Hf2CN (I41/amd), P substituting for N, 1 in 8 / MACE-MPA-0 (machine-learned potential) / substitution energy E_sub 3.17 eV